Simulation summary

PET-OMAD-S (machine-learned potential) run on tetragonal Li6BiSb (No. 123) finished: mixing energy relative to Li3Sb and Li3Bi in the Fm-3m structure = 1.714 meV per atom